Sr2Sn, (001) surface slab, about 10 Å thick, with Eu for the outermost Sr / GGA-PBEsol / net magnetic moment: 1.2 μB per atom
Co3PtNi2 (#141) / r²SCAN / net magnetic moment: 1.3 μB per atom
Ca2MnN3 (P-1) / PBEsol+SOC / net magnetic moment: 0.0 μB per atom
Mg2Cr2O7, (110) film, about 15 Å thick (on the ordered crystal's own axes) / HISS / net magnetic moment: 0.2 μB per atom
NpPd2Ge2 (#139) / HISS / net magnetic moment: 0.9 μB per atom
PtNi2Cu3 (010) surface (#8), 5.2 Å film / HSE / net magnetic moment: 0.3 μB per atom
Co2Pt (C2/m) / HSE / net magnetic moment: 1.5 μB per atom
TiVSn2S8 (P2/m) / rVV10 / net magnetic moment: 0.1 μB per atom
EuAuAs (P63/mmc), (11-20) surface, 6.6 Å film / HSE / net magnetic moment: 2.3 μB per atom
U2Ir2In (100) surface (#127), 3.8 Å film / TM / net magnetic moment: 0.9 μB per atom
FeRh4 (001) surface (#139), 9.2 Å film / r²SCAN (remark: not the ground state; doubtful) / net magnetic moment: 0.4 μB per atom
MnFe3Ni8 (#69) / HSE / net magnetic moment: 1.6 μB per atom
Mn3Ge (Pm-3m) / WC / net magnetic moment: 1.3 μB per atom [measured: Mn3Ge (D0_22, I4/mmm): saturation moment per atom = 0.23 μB (298 K, composition Mn3.4Ge)]
MnRh2Ga (Fm-3m), (110) surface, 10.6 Å film / HISS / net magnetic moment: 1.3 μB per atom
IrCo4 (I4/mmm), (101) surface, 7.6 Å film / r²SCAN / net magnetic moment: 1.6 μB per atom
CoCuAl5 (11-20) surface (#160), 4.2 Å film / r²SCAN (remark: doubtful) / net magnetic moment: 0.2 μB per atom
CaFe2Si2 (#139) / r²SCAN / net magnetic moment: 0.8 μB per atom
CsCrSe2 (R3m) / r2SCAN+rVV10 / net magnetic moment: 0.8 μB per atom
RuCu, (11-20) surface slab, about 8 Å thick, with Mn for the outermost Ru / BEEF-vdW / net magnetic moment: 0.6 μB per atom
Rb2NiCl5 (100) surface (#107), 7.0 Å film / HISS / net magnetic moment: 0.1 μB per atom
CsRbNp2Cu2S6 (Amm2) / HISS / net magnetic moment: 0.5 μB per atom
FeIr2 (001) surface (#12), 12.1 Å film / r2SCAN+rVV10 (remark: not the ground state) / net magnetic moment: 1.1 μB per atom
GdRuSi (100) surface (#129), 10.4 Å film / r²SCAN / net magnetic moment: 2.5 μB per atom
CsTiTe2 (#15) / GGA-PBEsol / net magnetic moment: 0.2 μB per atom